DFT results

At the Stillinger-Weber (force field) level, a 2D slab of tungsten molybdenum sulfide WMoS4 (+2% uniaxial strain along a shortest lattice vector) shows an E_strained − E_unstrained of 3.757 meV/atom and a uniaxial stress (tension positive) of 2.107 N/m.

At the DFT (PBEsol) level, SnSi5 (space group P3m1) (+1.2% shear strain between [0001] and [11-20]) shows an E_strained − E_unstrained of 0.369 meV/atom and a shear stress component of 0.479 GPa.

According to PET-OMAD-S+D3(BJ) (machine-learned potential), nevskite (bismuth monoselenide) (+0.5% biaxial strain in the (0001) plane) has an E_strained − E_unstrained of 0.183 meV/atom and a mean in-plane stress σ_∥ (positive = tensile) of 0.176 GPa.

At the SCAN level, cubic lanthanum aluminium oxide (+3% biaxial strain in the (110) plane, other dimensions held) shows an E_strained − E_unstrained of 28.88 meV/atom and a mean in-plane stress σ_∥ (positive = tensile) of 13.73 GPa.

At the PBE+D3(BJ) level, Li2O (space group Fm-3m) (-2% biaxial strain in the (111) plane) shows an E_strained − E_unstrained of 4.116 meV/atom and a mean in-plane stress σ_∥ (positive = tensile) of -4.439 GPa.

At the PET-OMAD-S (machine-learned potential) level, WS2 (space group P21/c) (-2% uniaxial strain along [001]) shows an E_strained − E_unstrained of 2.209 meV/atom and an applied uniaxial stress (σ > 0 for tension) of -2.206 GPa.

At the DFT (PBEsol) level, ScGeSe2I (space group I-4m2, tetragonal) (-1.6% biaxial strain in the (001) plane) shows an E_strained − E_unstrained of 3.191 meV/atom and a mean in-plane stress σ_∥ (positive = tensile) of -1.126 GPa.

According to SCAN, wurtzite gallium mononitride (space group P6_3mc, hexagonal) (+3% biaxial strain in the (11-20) plane, other dimensions held) has an E_strained − E_unstrained of 28.31 meV/atom and a mean in-plane stress σ_∥ (positive = tensile) of 12.35 GPa.

According to MACE-MPA-0 (machine-learned potential), Ge3Si3N8 (space group R3, rhombohedral) (+0.5% biaxial strain in the (0001) plane) has an E_strained − E_unstrained of 0.810 meV/atom and a mean in-plane stress σ_∥ (positive = tensile) of 2.358 GPa.

According to DFT (PBE), Ge2Si (space group C2/m, monoclinic) (+1% biaxial strain in the (001) plane) has an E_strained − E_unstrained of 2.097 meV/atom and a mean in-plane stress σ_∥ (positive = tensile) of 1.462 GPa.

At the PET-OMat-S (machine-learned potential) level, dimagnesium plumbide (space group Fm-3m, cubic) (+3% uniaxial strain along [001], other dimensions held) shows an E_strained − E_unstrained of 4.586 meV/atom and an applied uniaxial stress (σ > 0 for tension) of 1.684 GPa.

At the DFT-LDA level, the scandium indium gallium nitride Sc2InGa2N5 (space group R-3m, rhombohedral) (+2.25% biaxial strain in the (0001) plane) shows an E_strained − E_unstrained of 15.43 meV/atom and a mean in-plane stress σ_∥ (positive = tensile) of 10.52 GPa.

At the PET-OMAD-S (machine-learned potential) level, SnGe2N4 (space group R3m, rhombohedral) (+2.4% shear strain between [1-100] and [11-20]) shows an E_strained − E_unstrained of 2.745 meV/atom and a shear stress component of 3.190 GPa.

At the PET-MAD-S 1.6 (machine-learned potential) level, Ga6P2AsSb3 (space group Pm, monoclinic) (-2.4% biaxial strain in the (001) plane) shows an E_strained − E_unstrained of 12.39 meV/atom and a mean in-plane stress σ_∥ (positive = tensile) of -3.466 GPa.

According to rev-vdW-DF2, rock-salt barium monoselenide (+2.4% biaxial strain in the (001) plane, other dimensions held) has an E_strained − E_unstrained of 12.29 meV/atom and a mean in-plane stress σ_∥ (positive = tensile) of 2.097 GPa.

At the DFT-LDA level, Hg2SeTe (space group R3m, rhombohedral) (+3% biaxial strain in the (10-10) plane) shows an E_strained − E_unstrained of 11.03 meV/atom and a mean in-plane stress σ_∥ (positive = tensile) of 1.943 GPa.

According to DFT (PBE), KSrHfBiO6 (space group F-43m) (+1.5% biaxial strain in the (111) plane, other dimensions held) has an E_strained − E_unstrained of 5.711 meV/atom and a mean in-plane stress σ_∥ (positive = tensile) of 4.398 GPa.

At the DFT (r2SCAN) level, Sb2O5 (space group P21/c) (+1.6% biaxial strain in the (100) plane, other dimensions held) shows an E_strained − E_unstrained of 7.157 meV/atom and a mean in-plane stress σ_∥ (positive = tensile) of 6.045 GPa.

According to DFT (r2SCAN), Y3ScCu4 (space group Im-3m) (+3% biaxial strain in the (001) plane) (remark: doubtful) has an E_strained − E_unstrained of 13.22 meV/atom.

According to PET-OMat-S (machine-learned potential), the hafnium titanium vanadium oxide HfTi2VO8 (space group P2, monoclinic) (+1% uniaxial strain along [010]) has an E_strained − E_unstrained of 0.545 meV/atom and an applied uniaxial stress (σ > 0 for tension) of 1.443 GPa.

According to PW91, cubic antiperovskite Ca3SbN (+2% uniaxial strain along [110]) has an E_strained − E_unstrained of 3.063 meV/atom and an applied uniaxial stress (σ > 0 for tension) of 2.215 GPa.

At the GFN1-xTB (tight binding) level, Ga2Al2P3As (space group Amm2, orthorhombic) (+2.4% uniaxial strain along [010], other dimensions held) shows an E_strained − E_unstrained of 4.506 meV/atom and an applied uniaxial stress (σ > 0 for tension) of 2.712 GPa.

At the PET-MAD-S 1.6 (machine-learned potential) level, K2NaAlF6 (space group Fm-3m) (-2.25% biaxial strain in the (111) plane) shows an E_strained − E_unstrained of 4.448 meV/atom and a mean in-plane stress σ_∥ (positive = tensile) of -2.481 GPa.

At the GFN1-xTB (tight binding) level, In2AlP2As (space group P3m1, trigonal) (-3% biaxial strain in the (0001) plane) shows an E_strained − E_unstrained of 17.12 meV/atom and a mean in-plane stress σ_∥ (positive = tensile) of -3.826 GPa.